DFT results

a (001) superlattice of anatase TiO2 and SnO2, 3 and 1 cation planes in turn, stress-free, space group P-4m2 by DD-PBE0 on r2SCAN+rVV10 geometries (remark: not checked against measurements) → calculated band gap 3.66 eV
zinc blende AlN co-doped with 12.5% Ca and 12.5% Hf on the cation sites, zero stress, one Al$_{36}$Ca$_6$Hf$_6$N$_{48}$ special quasirandom structure (SQS) by r2SCAN (remark: the same calculation in HSE06 missed its lab check) → calculated band gap (counting any defect levels) 2.20 eV
yttrium-doped zinc blende AlN, 16.7 at.% on the cation sublattice, zero stress, one Al$_{40}$Y$_8$N$_{48}$ special quasirandom structure (SQS) by r2SCAN+rVV10 (remark: the same calculation in HSE06 missed its lab check) → calculated band gap (counting any defect levels) 3.31 eV
5-layer stack of MoS2 in AbA BcB CaC AcA CaC stacking, stacking listed bottom to top, anions in uppercase by HSE06 on r2SCAN+rVV10 geometries (remark: not checked against measurements) → calculated band gap 1.46 eV